Within DFT-r2SCAN, a Zn atom (bonded to 3 O and 1 H; to 4 O without the defect; 1.54 Å from the defect) at an O vacancy holding one H (charge -1; as H on metal; the missing O was bonded to 1 Ga and 2 Zn; nearest metals Ga at 1.5 Å, Zn at 1.5 Å, Zn at 1.9 Å, Zn at 3.1 Å and Zn at 3.2 Å) in amorphous Ga-Zn-O with Ga:Zn = 1:5 (remark: not checked against measurements; a learned potential made the glass; it may ionize in a larger cell; metals trap two of the electrons, and in HSE06 such forms are almost never as stable as charge +1; without the cell's charged background, about 0.2 eV higher per unit of positive charge; with the core hole its sign may differ) is found to have an initial-state Zn 1s binding-energy shift (relative to its element's mean in the defect-free film) of 0.39 eV and an initial-state Zn 1s binding-energy shift (relative to the same atom without the defect) of 0.84 eV.
A Zn atom (bonded to 3 O and 1 H; to 4 O without the defect; 1.76 Å from the defect) at interstitial H (charge -1; as H on metal; nearest metals Zn at 1.7 Å, Zn at 1.8 Å, Zn at 2.7 Å, Zn at 3.0 Å and Zn at 3.3 Å) in amorphous Ga-Zn-O with Ga:Zn = 1:2 was studied in DFT-r2SCAN (remark: not checked against measurements; a learned potential made the glass; usually not the lowest form at this charge; includes a lasting rearrangement of the glass; without the cell's charged background, about 0.2 eV higher per unit of positive charge; with the core hole its sign may differ), where its initial-state Zn 1s binding-energy shift (relative to its element's mean in the defect-free film) equals 0.03 eV and its initial-state Zn 1s binding-energy shift (relative to the same atom without the defect) equals 0.19 eV.
Within DFT-r2SCAN, a Zn atom (bonded to 4 O; 2.33 Å from the defect) at an O vacancy with one H 3.6 Å away (charge -1; as H on metal; the missing O was bonded to 2 In and 2 Zn; the metals nearest to the vacant site are In at 1.8 Å, In at 2.1 Å, Zn at 2.3 Å, Zn at 2.4 Å and In at 3.5 Å) in amorphous In-Ga-Zn oxide (In:Ga:Zn = 1:1:4) (remark: not checked against measurements; a learned potential made the glass; it may ionize in a larger cell; metals trap two of the electrons, and in HSE06 such forms are almost never as stable as charge +1; without the cell's charged background, about 0.2 eV higher per unit of positive charge; with the core hole its sign may differ) is found to have an initial-state Zn 1s binding-energy shift (relative to its element's mean in the defect-free film) of 0.63 eV and an initial-state Zn 1s binding-energy shift (relative to the same atom without the defect) of 0.29 eV.
Within DFT-r2SCAN, a Zn atom (bonded to 4 O; 3.66 Å from the defect) at an O vacancy (charge +2; the missing O was bonded to 2 In and 1 Ga; nearest metals In at 1.7 Å, Ga at 2.1 Å, In at 2.5 Å, Ga at 2.8 Å and Zn at 3.0 Å) in amorphous phase of In-Ga-Zn-O with 2:3:1 cation stoichiometry (remark: not checked against measurements; a learned potential made the glass; includes a lasting rearrangement of the glass; without the cell's charged background, about 0.2 eV higher per unit of positive charge; with the core hole its sign may differ) is found to have an initial-state Zn 1s binding-energy shift (relative to its element's mean in the defect-free film) of -0.40 eV and an initial-state Zn 1s binding-energy shift (relative to the same atom without the defect) of -0.01 eV.
A Zn atom (bonded to 4 O; 2.60 Å from the defect) at an O vacancy holding two H (charge 0; as two H on metals; the missing O was bonded to 1 In and 3 Zn; nearest metals Zn at 1.8 Å, In at 1.8 Å, Zn at 2.2 Å, Zn at 2.7 Å and In at 3.2 Å) in amorphous In-Zn-O with In:Zn = 1:2 was studied in DFT-r2SCAN (remark: not checked against measurements; a learned potential made the glass; with the core hole its sign may differ), where its initial-state Zn 1s binding-energy shift (relative to its element's mean in the defect-free film) equals 0.02 eV and its initial-state Zn 1s binding-energy shift (relative to the same atom without the defect) equals -0.13 eV.
A Zn atom (bonded to 4 O; 3.71 Å from the defect) at an O vacancy holding one H (charge +1; as H on metal; the missing O was bonded to 2 Ga and 1 Zn; nearest metals Ga at 1.9 Å, Ga at 1.9 Å, Zn at 2.3 Å, Zn at 3.6 Å and Zn at 3.7 Å) in amorphous In-Ga-Zn oxide (In:Ga:Zn = 1:4:1) was studied in DFT-r2SCAN (remark: not checked against measurements; a learned potential made the glass; without the cell's charged background, about 0.2 eV higher per unit of positive charge; with the core hole its sign may differ), where its initial-state Zn 1s binding-energy shift (relative to its element's mean in the defect-free film) equals -0.31 eV and its initial-state Zn 1s binding-energy shift (relative to the same atom without the defect) equals -0.03 eV.
Within DFT-r2SCAN, a Zn atom (bonded to 5 O; 2.90 Å from the defect) at interstitial H (charge +1; as a hydroxyl; nearest metals Zn at 2.6 Å, In at 2.6 Å, In at 2.7 Å, Zn at 2.9 Å and Ga at 3.2 Å) in InGaZnO₄ (amorphous, quench rate = 270 K/ps) (remark: not checked against measurements; a learned potential made the glass; includes a lasting rearrangement of the glass; without the cell's charged background, about 0.2 eV higher per unit of positive charge; with the core hole its sign may differ) is found to have an initial-state Zn 1s binding-energy shift (relative to its element's mean in the defect-free film) of -0.03 eV and an initial-state Zn 1s binding-energy shift (relative to the same atom without the defect) of 0.10 eV.
Within DFT-r2SCAN, a Zn atom (bonded to 4 O; 2.94 Å from the defect) at interstitial H (charge -1; as H on metal; nearest metals In at 1.8 Å, In at 2.7 Å, Zn at 2.9 Å, In at 2.9 Å and Zn at 3.5 Å) in amorphous In-Zn oxide (In:Zn = 1:1) (remark: not checked against measurements; a learned potential made the glass; the structure isn't a minimum in HSE06; usually not the lowest form at this charge; without the cell's charged background, about 0.2 eV higher per unit of positive charge; with the core hole its sign may differ) is found to have an initial-state Zn 1s binding-energy shift (relative to its element's mean in the defect-free film) of -0.07 eV and an initial-state Zn 1s binding-energy shift (relative to the same atom without the defect) of -0.17 eV.
A Zn atom (bonded to 4 O; 3.21 Å from the defect) at interstitial H (charge -1; as a hydroxyl; nearest metals Ga at 2.3 Å, Ga at 2.4 Å, Ga at 2.4 Å, Zn at 2.7 Å and Ga at 3.1 Å) in amorphous Ga-Zn-O with Ga:Zn = 5:1 was studied in DFT-r2SCAN (remark: not checked against measurements; a learned potential made the glass; metals trap two of the electrons; includes a lasting rearrangement of the glass; without the cell's charged background, about 0.2 eV higher per unit of positive charge; with the core hole its sign may differ), where its initial-state Zn 1s binding-energy shift (relative to its element's mean in the defect-free film) equals -0.31 eV and its initial-state Zn 1s binding-energy shift (relative to the same atom without the defect) equals 0.18 eV.
Within DFT-r2SCAN, a Zn atom (bonded to 4 O; 3.51 Å from the defect) at interstitial H (charge +1; as a hydroxyl; nearest metals Zn at 2.2 Å, Zn at 2.4 Å, Zn at 2.4 Å, Zn at 2.7 Å and In at 2.7 Å) in amorphous In-Zn oxide (In:Zn = 1:5) (remark: not checked against measurements; a learned potential made the glass; includes a lasting rearrangement of the glass; without the cell's charged background, about 0.2 eV higher per unit of positive charge; with the core hole its sign may differ) is found to have an initial-state Zn 1s binding-energy shift (relative to its element's mean in the defect-free film) of -0.01 eV and an initial-state Zn 1s binding-energy shift (relative to the same atom without the defect) of 0.03 eV.
A Zn atom (bonded to 4 O; 3.84 Å from the defect) at an O vacancy (charge 0; the missing O was bonded to 1 In, 1 Ga and 2 Zn; nearest metals In at 1.6 Å, Ga at 1.9 Å, Zn at 2.1 Å, Zn at 2.1 Å and Zn at 3.5 Å) in amorphous phase of In-Ga-Zn-O with 1:3:6 cation stoichiometry was studied in DFT-r2SCAN (remark: not checked against measurements; a learned potential made the glass; with the core hole its sign may differ), where its initial-state Zn 1s binding-energy shift (relative to its element's mean in the defect-free film) equals -0.18 eV and its initial-state Zn 1s binding-energy shift (relative to the same atom without the defect) equals -0.08 eV.
A Zn atom (bonded to 3 O; to 4 O without the defect; 3.69 Å from the defect) at an O vacancy holding one H (charge -1; as H on metal; the missing O was bonded to 2 Ga and 1 Zn; nearest metals Zn at 1.8 Å, Ga at 1.8 Å, Ga at 2.4 Å, Ga at 3.0 Å and Ga at 3.2 Å) in amorphous Ga-Zn-O with Ga:Zn = 2:1 was studied in DFT-r2SCAN (remark: not checked against measurements; a learned potential made the glass; it may ionize in a larger cell; metals trap two of the electrons; without the cell's charged background, about 0.2 eV higher per unit of positive charge; with the core hole its sign may differ), where its initial-state Zn 1s binding-energy shift (relative to its element's mean in the defect-free film) equals 0.40 eV and its initial-state Zn 1s binding-energy shift (relative to the same atom without the defect) equals 0.08 eV.